Calculated properties

| Crystal | Symmetry | System | Theory | Remark | Result |
|---|---|---|---|---|---|
| W2SO5 | P4mm | +1.5% biaxial strain in the (110) plane, other dimensions held | HSE | - | average nearest-neighbor distance 1.865 Å; maximum first-shell W–neighbour separation r_max 2.102 Å |
| Ba3SiS4O | R3m, no. 160 | on the lattice of Ba3GeS4O | HSE | - | average nearest-neighbor distance 2.361 Å; average distance from the Si site to the atoms in its nearest-neighbour shell 1.622 Å |
| Ti4AuSnC2 | P-6m2, no. 187 | on the lattice of V4AuSnC2 | r²SCAN | - | average nearest-neighbor distance 2.243 Å; avg. NN distance at the Ti site (3 neighbors) 2.071 Å |
| AsSeBr | P21/m | on the lattice of AsSeCl | r²SCAN+D3(BJ) | - | average nearest-neighbor distance 2.600 Å; avg. NN distance at the Br site (3 neighbors) 2.846 Å |
| AlPGeS | P3m1 | on the lattice of AlPSiS | HSE06+D3 | - | average nearest-neighbor distance 2.298 Å; avg. NN distance at the Ge site (4 neighbors) 2.351 Å |
| IrPtSn4 | P4/mmm, no. 123 | +1.6% biaxial strain in the (001) plane, other dimensions held | r²SCAN | - | average nearest-neighbor distance 2.796 Å; smallest first-neighbour distance of iridium 2.791 Å; maximum first-shell Ir–neighbour separation r_max 2.791 Å |
| AgAlS2 | P3m1, no. 156 | +1% biaxial strain in the (10-10) plane, other dimensions held | HSE | - | average nearest-neighbor distance 2.420 Å; smallest first-neighbour distance of sulfur 2.384 Å; maximum first-shell S–neighbour separation r_max 2.783 Å |
| CsSnCl3 | I4/mcm | on the lattice of CsSnBr3 | HSE | - | average nearest-neighbor distance 3.136 Å; avg. NN distance at the Cl site (2 neighbors) 2.923 Å |
| BaGeAs2O8 | C2/m, no. 12 | - | HSE | doubtful: two programs disagree under PBEsol | average nearest-neighbor distance 1.780 Å; smallest first-neighbour distance of arsenic 1.655 Å; maximum first-shell As–neighbour separation r_max 1.704 Å |
| Y2O2S | C2/c, no. 15 | on the lattice of Bi2O2S | GGA-PBEsol | - | average nearest-neighbor distance 2.396 Å; avg. NN distance at the Y site (3 neighbors) 2.285 Å |
| Mo2SnP | Pmn21 | on the lattice of Mo2AsP | r²SCAN | - | average nearest-neighbor distance 2.470 Å; avg. NN distance at the Sn site (8 neighbors) 2.717 Å |
| rutile GeO2 | - | +4.5% shear strain between [001] and [110] | HSE | - | average nearest-neighbor distance 1.857 Å; smallest first-neighbour distance of oxygen 1.841 Å; maximum first-shell O–neighbour separation r_max 1.910 Å |
| AuGaI4 | I-4, no. 82 | on the lattice of AgGaI4 | r²SCAN | - | average nearest-neighbor distance 2.617 Å |
| Cs2SeI4 | I4/mmm, no. 139 | +3% biaxial strain in the (001) plane, other dimensions held | r²SCAN | - | average nearest-neighbor distance 3.179 Å; smallest first-neighbour distance of cesium 4.029 Å; maximum first-shell Cs–neighbour separation r_max 4.029 Å |
| Al2SSe2 | I41md, no. 109 | on the lattice of Ga2SSe2 | r²SCAN | - | average nearest-neighbor distance 2.292 Å; avg. NN distance at the Al site (4 neighbors) 2.382 Å |
| LuBi2O4Cl | P4/mmm, no. 123 | on the lattice of SmBi2O4Cl | GGA-PBEsol | - | average nearest-neighbor distance 2.395 Å; avg. NN distance at the Lu site (8 neighbors) 2.352 Å |
| BaRh3B2 | P6/mmm | +2% biaxial strain in the (0001) plane, other dimensions held | r²SCAN | - | average nearest-neighbor distance 2.365 Å; smallest first-neighbour distance of rhodium 2.247 Å; maximum first-shell Rh–neighbour separation r_max 2.247 Å |
| LiTaIrAl | F-43m | +4.5% biaxial strain in the (001) plane, other dimensions held | r²SCAN | - | average nearest-neighbor distance 2.734 Å; smallest first-neighbour distance of aluminum 2.734 Å; maximum first-shell Al–neighbour separation r_max 2.734 Å |
| BaSrCaWO6 | F-43m, no. 216 | on the lattice of BaSrCaSeO6 | HSE | - | average nearest-neighbor distance 2.111 Å; avg. NN distance at the W site (6 neighbors) 1.887 Å |
| Sc2GeS4 | R-3m, no. 166 | on the lattice of Sc2GeSe4 | r²SCAN+D3(BJ) | - | average nearest-neighbor distance 2.465 Å; avg. NN distance at the S site (3 neighbors) 2.470 Å |
| YAgS2 | P212121, no. 19 | on the lattice of YAgSe2 | r²SCAN | - | average nearest-neighbor distance 2.560 Å; avg. NN distance at the S site (5 neighbors) 2.852 Å |
| AgPdSn2 | P4/mmm, no. 123 | on the lattice of AgInSn2 | r²SCAN | - | average nearest-neighbor distance 3.027 Å; avg. NN distance at the Pd site (12 neighbors) 3.058 Å |
| wurtzite BP | P63mc, no. 186 | -3.6% uniaxial strain along [0001], other dimensions held | r²SCAN | - | average nearest-neighbor distance 1.926 Å; smallest first-neighbour distance of boron 1.926 Å; maximum first-shell B–neighbour separation r_max 1.946 Å |
| MoSi2-type Zr2Pd | I4/mmm | +3% shear strain between [110] and [001] | r²SCAN | - | average nearest-neighbor distance 2.848 Å; smallest first-neighbour distance of zirconium 2.848 Å; maximum first-shell Zr–neighbour separation r_max 3.702 Å |